According to PBEsol, Cd3GeS3Te [Amm2, #38] has an effective mass of electrons of 0.40 m₀.
According to r2SCAN, BeCu3S4 [P-43m, #215] has a polycrystalline Poisson's ratio ν (Hill average) of 0.340, an aggregate compressional wave velocity VP of 5.762 km s⁻¹, a vt (polycrystal) of 2.838 km s⁻¹ and a θD from elastic constants of 372.6 K.
At the PBEsol level, RuRh [P-3m1] (+3% uniaxial strain along [11-20]) shows a mean atomic volume of 13.6 Å3/atom.
At the HSE06 level, ordered Pb2CdTe0.5S0.5Se2 [C2, #5] (-1.6% biaxial strain in the (100) plane) shows a cell length a of 7.563 Å, a unit-cell edge length b of 12.58 Å, a lattice constant c of 7.334 Å, a density of 7.750 g/cc, an average nearest-neighbor distance ⟨dNN⟩ of 2.875 Å and a shortest Se nearest-neighbour distance of 2.749 Å.
At the HSE06 level, Pb2SSnTe2 [C2/m, #12] (C2/m order) shows a mean atomic volume of 31.1 Å3/atom.
At the PET-OMat-S (machine-learned potential) level, AsAuC2Mn4 [P-6m2, #187] shows a formation enthalpy of -0.08 eV/atom.
At the r2SCAN level, GaMn4Nb4Ni4Si3 [P-43m, #215] (remark: doubtful) shows a formation enthalpy of -0.23 eV/atom.
At the r2SCAN level, PdAuAg2Sn6 [P2] shows a mean atomic volume of 23.4 Å3/atom.
According to r2SCAN, K3FeO4 [I4/mmm] has a magnetic moment of 0.62 Bohr magnetons per atom.
According to rev-vdW-DF2, chromium thiochloride [Pmmn, #59] (-1% biaxial strain in the (001) plane) has a cell length a of 3.392 Å, a unit-cell edge length b of 4.681 Å, a lattice constant c of 7.409 Å, a density of 3.373 g/cc, an average nearest-neighbor distance ⟨dNN⟩ of 2.359 Å and a shortest Cl nearest-neighbour distance of 2.355 Å.
At the SCAN+rVV10 level, PbSe2 [Pbcn] shows a mean atomic volume of 30.6 Å3/atom.
At the SevenNet-l3i5 (machine-learned potential) level, CoNi2Pb [P4/mmm] shows a formation enthalpy of 0.23 eV/atom.